Computed values

GGA-PBE gives manganese antimony nitride in Pm-3m a density of 7.76 g/cm³, an energy above competing phases of 60 meV/atom, a cohesive energy of 4.05 eV/atom and a states at Fermi level of 0.50 per eV per atom.

GGA-PBE gives F7Li4Y in F-43m a density of 2.48 g/cm³, an energy above competing phases of 13 meV/atom and a cohesive energy of 4.90 eV/atom.

r2SCAN+rVV10 gives silver indium sulfide in R-3m a density of 6.06 g/cm³, an energy above competing phases of 6 meV/atom and a cohesive energy of 3.53 eV/atom. As measured, AgInS2 (chalcopyrite, I-42d) has a density of 5 g/cm³ (X-ray).

GGA-PBE predicts that orthorhombic BaI2 in Pnma has a density of 4.92 g/cm³, an energy above competing phases of 9 meV/atom and a cohesive energy of 3.32 eV/atom. Experiment gives it a density of 5.15 g/cm³ (C23) and a cohesive energy of 3.426 eV per atom.

r²SCAN gives KGaO2 in P41212 a density of 3.79 g/cm³, an energy above competing phases of 16 meV/atom and a cohesive energy of 4.35 eV/atom. As measured, KGaO2 (Pbca) has a density of 3.78 g/cm³.

r²SCAN predicts that AsCa2GePd4 in Pmn21 has a density of 7.34 g/cm³, a cohesive energy of 4.25 eV/atom and a states at Fermi level of 0.302 per eV per atom.

r2SCAN+rVV10 predicts that I3STa in P2/c has a density of 5.80 g/cm³, an energy above competing phases of 74 meV/atom and a cohesive energy of 3.76 eV/atom.

r2SCAN+rVV10 predicts that Br6CaTl4 in P4/mnc has a density of 6.35 g/cm³, an energy above competing phases of 11 meV/atom and a cohesive energy of 3.19 eV/atom.